Calculated properties

Crystal & Case & Functional & Remark & Result \\
\hline
gaseous GeF(NH2)2 & name: diamidofluorogermanium & G0W0@ωB97X-D3(BJ)//ωB97X-D3(BJ) & not checked against measurements & binding energy of occupied level 1 (counted from the highest, with levels of like energy grouped) 8.8 eV; binding energy of occupied level 2 (counted from the highest, with levels of like energy grouped) 10.6 eV; binding energy of occupied level 3 (counted from the highest, with levels of like energy grouped) 10.7 eV; binding energy of occupied level 4 (counted from the highest, with levels of like energy grouped) 11.5 eV; binding energy of occupied level 5 (counted from the highest, with levels of like energy grouped) 13.4 eV; binding energy of occupied level 6 (counted from the highest, with levels of like energy grouped) 14.2 eV \\
gaseous WCl5(NHtBu) & name: (tert-butylamido)pentachlorotungsten & G0W0@ωB97X-D3(BJ)//ωB97X-D3(BJ) & not checked against measurements & binding energy of occupied level 1 (counted from the highest, with levels of like energy grouped) 10.1 eV; binding energy of occupied level 2 (counted from the highest, with levels of like energy grouped) 10.6 eV; binding energy of occupied level 3 (counted from the highest, with levels of like energy grouped) 10.7 eV; binding energy of occupied level 4 (counted from the highest, with levels of like energy grouped) 11.1 eV; binding energy of occupied level 5 (counted from the highest, with levels of like energy grouped) 11.3 eV; binding energy of occupied level 6 (counted from the highest, with levels of like energy grouped) 11.6 eV \\
gaseous SiCl(OMe)2 & name: chlorodimethoxosilicon & G0W0@ωB97X-D3(BJ)//ωB97X-D3(BJ) & not checked against measurements & binding energy of occupied level 1 (counted from the highest, with levels of like energy grouped) 8.5 eV; binding energy of occupied level 2 (counted from the highest, with levels of like energy grouped) 11.3 eV; binding energy of occupied level 3 (counted from the highest, with levels of like energy grouped) 11.7 eV; binding energy of occupied level 4 (counted from the highest, with levels of like energy grouped) 11.9 eV; binding energy of occupied level 5 (counted from the highest, with levels of like energy grouped) 12.1 eV; binding energy of occupied level 6 (counted from the highest, with levels of like energy grouped) 12.5 eV \\
gaseous GeCl3(NHtBu) & name: (tert-butylamino)trichlorogermane & G0W0@ωB97X-D3(BJ)//ωB97X-D3(BJ) & - & binding energy of occupied level 1 (counted from the highest, with levels of like energy grouped) 9.8 eV; binding energy of occupied level 2 (counted from the highest, with levels of like energy grouped) 11.7 eV; binding energy of occupied level 3 (counted from the highest, with levels of like energy grouped) 11.8 eV; binding energy of occupied level 4 (counted from the highest, with levels of like energy grouped) 12.0 eV; binding energy of occupied level 5 (counted from the highest, with levels of like energy grouped) 12.4 eV; binding energy of occupied level 6 (counted from the highest, with levels of like energy grouped) 12.6 eV \\
gaseous SnH2(OH2) & name: aquadihydridotin & G0W0@ωB97X-D3(BJ)//ωB97X-D3(BJ) & - & binding energy of occupied level 1 (counted from the highest, with levels of like energy grouped) 8.2 eV \\
gaseous CClI2 & name: chlorodiiodomethyl radical & G0W0@ωB97X-D3(BJ)//ωB97X-D3(BJ) & not checked against measurements & binding energy of occupied level 1 (counted from the highest, with levels of like energy grouped) 8.0 eV; binding energy of occupied level 2 (counted from the highest, with levels of like energy grouped) 9.8 eV; binding energy of occupied level 3 (counted from the highest, with levels of like energy grouped) 10.0 eV; binding energy of occupied level 4 (counted from the highest, with levels of like energy grouped) 10.3 eV; binding energy of occupied level 5 (counted from the highest, with levels of like energy grouped) 10.7 eV; binding energy of occupied level 6 (counted from the highest, with levels of like energy grouped) 11.5 eV \\
gaseous SbCl4 & name: antimony tetrachloride & G0W0@ωB97X-D3(BJ)//ωB97X-D3(BJ) & not checked against measurements & binding energy of occupied level 1 (counted from the highest, with levels of like energy grouped) 9.5 eV; binding energy of occupied level 2 (counted from the highest, with levels of like energy grouped) 12.0 eV; binding energy of occupied level 3 (counted from the highest, with levels of like energy grouped) 12.2 eV; binding energy of occupied level 4 (counted from the highest, with levels of like energy grouped) 12.4 eV; binding energy of occupied level 5 (counted from the highest, with levels of like energy grouped) 12.8 eV; binding energy of occupied level 6 (counted from the highest, with levels of like energy grouped) 13.0 eV \\
gaseous Zn(O2CH) & name: (formato)zinc & G0W0@ωB97X-D3(BJ)//ωB97X-D3(BJ) & not checked against measurements & binding energy of occupied level 1 (counted from the highest, with levels of like energy grouped) 8.5 eV; binding energy of occupied level 2 (counted from the highest, with levels of like energy grouped) 11.1 eV; binding energy of occupied level 3 (counted from the highest, with levels of like energy grouped) 11.4 eV; binding energy of occupied level 4 (counted from the highest, with levels of like energy grouped) 11.5 eV; binding energy of occupied level 5 (counted from the highest, with levels of like energy grouped) 12.3 eV; binding energy of occupied level 6 (counted from the highest, with levels of like energy grouped) 12.9 eV \\